Calculated properties

Q: What does PET-MAD-S 1.6 (machine-learned potential) give for a neutral missing cadmium atom in tetragonal copper cadmium germanium sulfide (I-42m) (pure-element reservoirs, 32-atom supercell)?
A: The formation energy E_f is 2.1 eV.

Task: estimate the r2SCAN result for the (110) surface of monoclinic CdClO₂Sb (P2₁/m) (9.9 Å thick).
Answer: IP 6.5 eV

Q: What does r2SCAN give for trigonal AuIn₂NiPd (P3m1)?
A: The cell volume per atom is 18 Å³/atom.

Task: estimate the PET-MAD-S 1.6 (machine-learned potential) result for Hf substituting for Ti in B19 TiPd (Pmma) (1 in 16).
Answer: energy of substitution -0.1 eV

Task: estimate the r2SCAN+rVV10 result for substitutional nitrogen on the sulfur site in rhombohedral ClSSrTl (R3m) (1-in-7 replacement).
Answer: computed width of the largest electronic gap close to E_F 1.729 eV and computed E_LUMO − E_HOMO 0.903 eV

Q: What does r2SCAN give for the (100) surface of tetragonal MoNi₂Pt (I-4m2) (3.6 Å thick)?
A: The density of states N(E) averaged over approximately E_F ± 0.2 eV is 1.175 states/eV per atom.

Task: estimate the optB88-vdW result for the (101) surface of tetragonal La₃N₆Ta₂ (I4/mmm) (4.0 Å thick).
Answer: electron work function 2.7 eV

Task: estimate the PBEsol result for the (100) surface of MgIrGe (P4/nmm) (8.2 Å film).
Answer: density of states N(E) averaged over approximately E_F ± 0.2 eV 0.470 states/eV per atom

Task: estimate the PBEsol result for AlNbO4 (P2/c).
Answer: E_f -2.9 eV atom⁻¹

Task: estimate the PBEsol result for the (001) surface of orthorhombic Mo₅Nb₆Ru (Immm) (6.8 Å thick).
Answer: density of states N(E) averaged over approximately E_F ± 0.2 eV 1.249 states/eV per atom

Task: estimate the HSEsol result for substitutional lutetium on the yttrium site (11-fold site) in trigonal Bi₂GaY₆ (P31m) (1-in-18 replacement).
Answer: density of states N(E) averaged over approximately E_F ± 0.4 eV 1.008 states/eV per atom

Task: estimate the PBEsol result for the (100) surface of tetragonal BiPt₂Y₂ (P4/mbm) (3.9 Å thick).
Answer: surface energy per unit area 1.3 J m⁻²

Task: estimate the PBEsol result for the (110) surface of tetragonal Al₂NbNi (P4/mmm) (4.0 Å thick).
Answer: electron work function 4.4 eV

Q: What does SCAN+rVV10 give for tetragonal AsHfP (P4/nmm)?
A: The density of states N(E) averaged over approximately E_F ± 0.4 eV is 0.306 states/eV per atom.

Q: What does PBEsol give for hexagonal AsPb₃Zr₅ (P6₃/mcm)?
A: The density of states N(E) averaged over approximately E_F ± 0.4 eV is 0.508 states/eV per atom.

Q: What does PBEsol give for O substituting for N (site 3 of 5) in Nb5V3C3N5 (P3m1) (5% O)?
A: The density of states N(E) averaged over approximately E_F ± 0.4 eV is 0.486 states/eV per atom.

Q: What does r2SCAN give for a neutral B vacancy in Ir3B2 (Fdd2) (30-atom cell, Ir-rich)?
A: The formation energy E_f is 1.5 eV.

Task: estimate the r2SCAN result for hexagonal ordered Hf₀.₇₅Zr₀.₂₅N (P-6m2).
Answer: length of lattice vector a 3.147 Å and c lattice constant 10.86 Å

Task: estimate the PBEsol result for the (100) surface of MgZnO2 (P-4m2) (4.9 Å film).
Answer: IP 5.6 eV

Q: What does SOGGA give for the (10-10) surface of trigonal CoRh (P-3m1) (4.5 Å thick)?
A: The magnetic moment is 1.0 μB per atom.

Q: What does r2SCAN+D3(BJ) give for substitutional arsenic on the selenium site (next to 1 Ti and 2 Zr) in monoclinic ordered Zr₀.₅Ti₀.₅Se₂ (P2/m) (1-in-16 replacement)?
A: The density of states N(E) averaged over approximately E_F ± 0.4 eV is 0.216 states/eV per atom.

Task: estimate the r2SCAN result for trigonal Cu₂Pt (P-3m1).
Answer: E_f -0.1 eV atom⁻¹

Task: estimate the r2SCAN result for a (001) film of ZnInGa (about 12 Å thick (on the ordered crystal's own axes), with Al for the outermost Ga) (remark: doubtful).
Answer: density of states N(E) averaged over approximately E_F ± 0.2 eV 0.335 states/eV per atom

Task: estimate the r2SCAN+D3(BJ) result for substitutional tellurium on the bromine site in monoclinic BrCl₃W (C2/m) (1-in-6 replacement) (remark: doubtful).
Answer: total magnetic moment per cell 1 μB